1. bare Si(100), with buckled dimers (p(2×2)), one impact of a neutral 75 eV Ar atom, incident along the normal, aimed at a point 0.1 Å from the middle of the widest gap between the top atoms, on a line that passes 2.00 Å from Si 1.4 Å below the top and 0.10 Å from Si 2.7 Å below the top, slab at 0 K, depths below the host's highest atom, negative above it: r2SCAN molecular dynamics (remark: the slab is thin for this impact; one trajectory, not a mean) depth of the projectile (at 22.2 fs) 1.67 Å, depth of the projectile (at 23.1 fs) 1.75 Å, depth of the projectile (at 141.1 fs) 4.08 Å, depth of the projectile (at 290.4 fs) 2.52 Å, depth of the projectile (at 494.4 fs) -0.01 Å, depth of the projectile (at 623.4 fs) -2.51 Å
2. hydroxylated α-cristobalite SiO2(101) with 4.9 nm⁻² single (≡Si–OH) silanols, one impact of a neutral 50 eV Ar atom, incidence along the surface normal, impact parameter 0.60 Å with respect to H at height 0.1 Å and 1.31 Å with respect to O at depth 0.3 Å, surface temperature 0 K, depth counted downward from the top host atom: r2SCAN molecular dynamics (remark: the slab is thin for this impact; one trajectory, not a mean) depth of the projectile (at 0.8 fs) -2.99 Å, depth of the projectile (at 5 fs) -2.34 Å, depth of the projectile (at 9.2 fs) -1.69 Å, depth of the projectile (at 13.4 fs) -1.06 Å, depth of the projectile (at 18.4 fs) -0.38 Å, depth of the projectile (at 23.6 fs) 0.27 Å